| compound | case | functional | remark | result |
|---|---|---|---|---|
| amorphous WO3 with 4.1 OH per nm² (a model of tungsten's native oxide) | reaction Hacac → acac* + H* (by O-H scission; Hacac = acetylacetone (enol)), 1.46 nm² cell, gas at 10 Pa | transition-state theory on optB88-vdW//r2SCAN+rVV10 | r2SCAN+rVV10 missed its lab check on sticking probabilities; from a constrained structure, not a true saddle; one patch of a glass that a learned potential made; the product can fall back, so it assumes a further step that takes 1 s; with estimated vibrations | log10 of the site-normalised net rate (s⁻¹) at 150 °C, parallel reactions not considered 0.2; log10 of the site-normalised net rate (s⁻¹) at 250 °C, parallel reactions not considered -2.7; log10 of the site-normalised net rate (s⁻¹) at 350 °C, parallel reactions not considered -4.6; log10 of the site-normalised net rate (s⁻¹) at 450 °C, parallel reactions not considered -6.0 |
| amorphous TiO2 surface bearing 4.1 OH groups per nm² | reaction O-H* + Ti(NMe2)4 → O-Ti(NMe2)3* + HNMe2 (Ti(NMe2)4 = tetrakis(dimethylamido)titanium) at a full inhibitor layer of (dimethylamino)trimethylsilane (bound by SiMe3(NMe2) + H* → SiC3H9* + C2H7N; 3.4 per nm²), less one molecule per cell,, at a gas pressure of 10 Pa, in a 1.46 nm² simulation cell | transition-state theory on HSE06-D3(BJ)//r2SCAN+rVV10 | not checked against measurements; one patch of a glass that a learned potential made; with estimated vibrations | log10 of the site-normalised net rate (s⁻¹) at 150 °C, parallel reactions not considered 4.2; log10 of the site-normalised net rate (s⁻¹) at 250 °C, parallel reactions not considered 3.8; log10 of the site-normalised net rate (s⁻¹) at 350 °C, parallel reactions not considered 2.7 |
| bare WC(0001), ending in W | reaction aniline → NHPh* + H* (by N-H scission), at a gas pressure of 10 Pa, in a 0.88 nm² simulation cell | transition-state theory on optB88-vdW//r2SCAN+rVV10 | r2SCAN+rVV10 missed its lab check on sticking probabilities; assumes that the H is carried off | log10 of the site-normalised net rate (s⁻¹) at 150 °C, parallel reactions not considered 4.1; log10 of the site-normalised net rate (s⁻¹) at 250 °C, parallel reactions not considered 4.4; log10 of the site-normalised net rate (s⁻¹) at 350 °C, parallel reactions not considered 4.3; log10 of the site-normalised net rate (s⁻¹) at 450 °C, parallel reactions not considered 4.3 |
| Si(100)-(2×1):H with one H per dimer atom | reaction SiH3(NSi2H6) → SiH3* + NSi2H6* (opening one of the surface's Si-Si bonds), at a gas pressure of 10 Pa, in a 1.18 nm² simulation cell | transition-state theory on HSE06-D3(BJ)//r2SCAN+rVV10 | r2SCAN+rVV10 missed its lab check on sticking probabilities; the product can fall back, so it assumes a further step that takes 1 s; with estimated vibrations | log10 of the site-normalised net rate (s⁻¹) at 150 °C, parallel reactions not considered -15.7; log10 of the site-normalised net rate (s⁻¹) at 250 °C, parallel reactions not considered -13.1; log10 of the site-normalised net rate (s⁻¹) at 350 °C, parallel reactions not considered -12.1; log10 of the site-normalised net rate (s⁻¹) at 450 °C, parallel reactions not considered -12.4 |
| bare ruthenium(0001) | reaction C5H7O2* + H2 → Hacac + H* at a full inhibitor layer of acetylacetone (enol) (bound by Hacac → C5H7O2* + ½ H2; 2.5 per nm²), at a gas pressure of 10 Pa, in a 1.57 nm² simulation cell | transition-state theory on rev-vdW-DF2//r2SCAN+rVV10 | r2SCAN+rVV10 missed its lab check on layers' densities and losses; the adsorbed molecule has a nearly broken bond; the loss may only thin the layer; with estimated vibrations | log10 of the site-normalised net rate (s⁻¹) at 150 °C, parallel reactions not considered -7.5; log10 of the site-normalised net rate (s⁻¹) at 250 °C, parallel reactions not considered -4.1; log10 of the site-normalised net rate (s⁻¹) at 350 °C, parallel reactions not considered -1.8; log10 of the site-normalised net rate (s⁻¹) at 450 °C, parallel reactions not considered -0.2 |
| a-Si3N4 with 4.3 NH2/nm² and 4.3 NH/nm² | reaction [C6H4N3]* + MoO2Cl2 → Cl* + [C6H4N3]MoO2Cl at a full inhibitor layer of benzotriazole (bound by benzotriazole + NH2* → C6H4N3* + NH3; 3.4 per nm²), less one molecule per cell,, at a gas pressure of 10 Pa, in a 1.16 nm² simulation cell | transition-state theory on r2SCAN+rVV10 | not checked against measurements; from a constrained structure, not a true saddle; its edge-sharing tetrahedra may be unusually reactive; one patch of a glass that a learned potential made; the slab has a lower form; with estimated vibrations | log10 of the site-normalised net rate (s⁻¹) at 250 °C, parallel reactions not considered -1.5; log10 of the site-normalised net rate (s⁻¹) at 400 °C, parallel reactions not considered -1.2; log10 of the site-normalised net rate (s⁻¹) at 550 °C, parallel reactions not considered -1.0 |
| bare tungsten(110) | reaction HfCp(OMe)3 → C8H13HfO3* + H* (by C-H scission; HfCp(OMe)3 = (cyclopentadienyl)trimethoxohafnium) at a full inhibitor layer of aniline (bound by aniline → C6H6N* + ½ H2; 2.0 per nm²), less one molecule per cell,, at a gas pressure of 10 Pa, in a 1.48 nm² simulation cell | transition-state theory on rev-vdW-DF2//r2SCAN+rVV10 | not checked against measurements; with estimated vibrations | log10 of the site-normalised net rate (s⁻¹) at 150 °C, parallel reactions not considered 4.1; log10 of the site-normalised net rate (s⁻¹) at 250 °C, parallel reactions not considered 4.1; log10 of the site-normalised net rate (s⁻¹) at 350 °C, parallel reactions not considered 4.1 |
| amorphous SiO2 surface bearing 4.1 OH groups per nm² | reaction O-H* + Zr(NMe2)4 → O-Zr(NMe2)3* + HNMe2 (Zr(NMe2)4 = tetrakis(dimethylamido)zirconium) at a full inhibitor layer of bis(dimethylamino)dimethylsilane (bound by SiMe2(NMe2)2 + H* → SiC4H12N* + C2H7N; 2.1 per nm²), less one molecule per cell,, at a gas pressure of 10 Pa, in a 1.45 nm² simulation cell | transition-state theory on rev-vdW-DF2//r2SCAN+rVV10 | not checked against measurements; an upper limit; one patch of a glass that a learned potential made; the reference layer relaxed to a lower form; the slab has a lower form; with estimated vibrations | log10 of the site-normalised net rate (s⁻¹) at 150 °C, parallel reactions not considered 4.2; log10 of the site-normalised net rate (s⁻¹) at 250 °C, parallel reactions not considered 4.1; log10 of the site-normalised net rate (s⁻¹) at 350 °C, parallel reactions not considered 4.1 |
| bare (100) face of TiN | reaction [C5H4N]* + Ru(EtCp)2 → EtCp* + [C5H4N]Ru(EtCp)* (Ru(EtCp)2 = bis(ethylcyclopentadienyl)ruthenium) at a full inhibitor layer of pyridine (bound by pyridine → C5H4N* + ½ H2; 4.5 per nm²), at a gas pressure of 10 Pa, in a 1.78 nm² simulation cell | transition-state theory on optB88-vdW//r2SCAN+rVV10 | not checked against measurements; from a constrained structure, not a true saddle; the final products' energy is unknown; with estimated vibrations | log10 of the site-normalised net rate (s⁻¹) at 150 °C, parallel reactions not considered -90.8; log10 of the site-normalised net rate (s⁻¹) at 250 °C, parallel reactions not considered -73.7; log10 of the site-normalised net rate (s⁻¹) at 350 °C, parallel reactions not considered -62.0 |
| amorphous Al2O3 with 7.2 OH per nm² | reaction O-H* + WCl5 → O-WCl4* + HCl, 1.11 nm² cell, gas at 10 Pa | transition-state theory on optB88-vdW//r2SCAN+rVV10 | r2SCAN+rVV10 missed its lab check on sticking probabilities; a lower path may exist; includes a surface proton's move; one patch of a glass that a learned potential made; the adsorbed molecule has a nearly broken bond; the slab has a lower form; with estimated vibrations | log10 of the site-normalised net rate (s⁻¹) at 150 °C, parallel reactions not considered 4.0; log10 of the site-normalised net rate (s⁻¹) at 250 °C, parallel reactions not considered 4.1; log10 of the site-normalised net rate (s⁻¹) at 350 °C, parallel reactions not considered 4.0; log10 of the site-normalised net rate (s⁻¹) at 450 °C, parallel reactions not considered 4.0 |
| amorphous HfO2 surface bearing 6.7 OH groups per nm² | reaction [C2H3O2]* + Hf(MeCp)2Me(OMe) → Me* + [C2H3O2]Hf(MeCp)2(OMe)* (Hf(MeCp)2Me(OMe) = methoxo(methyl)bis(methylcyclopentadienyl)hafnium) at a full inhibitor layer of acetic acid (bound by AcOH + OH* → C2H3O2* + H2O; 6.7 per nm²), at a gas pressure of 10 Pa, in a 1.19 nm² simulation cell | transition-state theory on ωB97M-V//r2SCAN+rVV10 | not checked against measurements; one patch of a glass that a learned potential made; other bonds change too; the product can fall back, so it assumes a further step that takes 1 s; with estimated vibrations | log10 of the site-normalised net rate (s⁻¹) at 150 °C, parallel reactions not considered -25.8; log10 of the site-normalised net rate (s⁻¹) at 250 °C, parallel reactions not considered -24.2; log10 of the site-normalised net rate (s⁻¹) at 350 °C, parallel reactions not considered -23.0 |
| bare molybdenum(110) | reaction Mo(CO)6 → Mo(CO)5* + CO* at a full inhibitor layer of butylphosphonic acid (bound by BuPO3H2 → PC4H10O3* + ½ H2; 5.9 per nm²), at a gas pressure of 10 Pa, in a 1.54 nm² simulation cell | transition-state theory on r2SCAN+rVV10 | not checked against measurements; a surface atom is drawn up, over an unknown barrier; from a constrained structure, not a true saddle; the final products' energy is unknown; the inhibitors move aside, over an unknown barrier; with estimated vibrations | log10 of the site-normalised net rate (s⁻¹) at 150 °C, parallel reactions not considered -89.3; log10 of the site-normalised net rate (s⁻¹) at 250 °C, parallel reactions not considered -72.9; log10 of the site-normalised net rate (s⁻¹) at 350 °C, parallel reactions not considered -61.8 |
| hydroxylated m-ZrO2(-111) with 4.5 bridging OH/nm² | reaction Zr(NMe2)4 → Zr(NMe2)3* + NMe2* (Zr(NMe2)4 = tetrakis(dimethylamido)zirconium) at a full inhibitor layer of bis(dimethylamino)dimethylsilane (bound by SiMe2(NMe2)2 + H* → SiC4H12N* + C2H7N; 2.3 per nm²), at a gas pressure of 10 Pa, in a 1.33 nm² simulation cell | transition-state theory on optB88-vdW//r2SCAN+rVV10 | not checked against measurements; from a constrained structure, not a true saddle; the final products' energy is unknown; the reference layer relaxed to a lower form; with estimated vibrations | log10 of the site-normalised net rate (s⁻¹) at 150 °C, parallel reactions not considered -66.5; log10 of the site-normalised net rate (s⁻¹) at 250 °C, parallel reactions not considered -55.3; log10 of the site-normalised net rate (s⁻¹) at 350 °C, parallel reactions not considered -47.8 |
| bare Cu(111) | reaction Ru(tmm)(CO)3 → Ru(tmm)(CO)2* + CO* (Ru(tmm)(CO)3 = tricarbonyl(trimethylenemethane)ruthenium) at a full inhibitor layer of benzenethiol (bound by PhSH → C6H5S* + ½ H2; 5.4 per nm²), 1.48 nm² cell, gas at 10 Pa | transition-state theory on rev-vdW-DF2//r2SCAN+rVV10 | not checked against measurements; a surface atom is drawn up, over an unknown barrier; from a constrained structure, not a true saddle; the final products' energy is unknown; with estimated vibrations | log10 of the site-normalised net rate (s⁻¹) at 150 °C, parallel reactions not considered -31.0; log10 of the site-normalised net rate (s⁻¹) at 250 °C, parallel reactions not considered -25.2; log10 of the site-normalised net rate (s⁻¹) at 350 °C, parallel reactions not considered -21.2 |
| Cu2O(100) with 5.6 bridging OH/nm² (model of native copper oxide) | reaction HfCl4 → HfCl3* + Cl* at a full inhibitor layer of 3-hexyne (bound by hexyne + H* → C6H11*; 2.8 per nm²), less one molecule per cell,, at a gas pressure of 10 Pa, in a 1.43 nm² simulation cell | transition-state theory on HSE06-D3(BJ)//r2SCAN+rVV10 | not checked against measurements; from a constrained structure, not a true saddle; the product can fall back, so it assumes a further step that takes 1 s; with estimated vibrations | log10 of the site-normalised net rate (s⁻¹) at 150 °C, parallel reactions not considered 4.2; log10 of the site-normalised net rate (s⁻¹) at 250 °C, parallel reactions not considered 4.1; log10 of the site-normalised net rate (s⁻¹) at 350 °C, parallel reactions not considered 2.3 |
| AlN(0001) with three NH2 and one NH3 per four surface Al atoms | reaction MoO2Br2 → MoO2Br2* (in which the surface's N-H bond parts), at a gas pressure of 10 Pa, in a 1.00 nm² simulation cell | transition-state theory on HSE06-D3(BJ)//r2SCAN+rVV10 | r2SCAN+rVV10 missed its lab check on sticking probabilities; includes a surface proton's move; the polar slab has an unscreened field; the product can fall back, so it assumes a further step that takes 1 s; with estimated vibrations | log10 of the site-normalised net rate (s⁻¹) at 150 °C, parallel reactions not considered -2.2; log10 of the site-normalised net rate (s⁻¹) at 250 °C, parallel reactions not considered -4.5; log10 of the site-normalised net rate (s⁻¹) at 350 °C, parallel reactions not considered -6.1; log10 of the site-normalised net rate (s⁻¹) at 450 °C, parallel reactions not considered -7.3 |
| bare cobalt(0001) | reaction SiMe2(NMe2)2 → SiMe2(NMe2)* + NMe2* (SiMe2(NMe2)2 = bis(dimethylamino)dimethylsilane), at a gas pressure of 10 Pa, in a 0.84 nm² simulation cell | transition-state theory on rev-vdW-DF2//r2SCAN+rVV10 | this method missed its lab check on sticking probabilities; crowded by its periodic images; the product can fall back, so it assumes a further step that takes 1 s; with estimated vibrations | log10 of the site-normalised net rate (s⁻¹) at 150 °C, parallel reactions not considered -2.6; log10 of the site-normalised net rate (s⁻¹) at 250 °C, parallel reactions not considered -5.3; log10 of the site-normalised net rate (s⁻¹) at 350 °C, parallel reactions not considered -7.2; log10 of the site-normalised net rate (s⁻¹) at 450 °C, parallel reactions not considered -8.5 |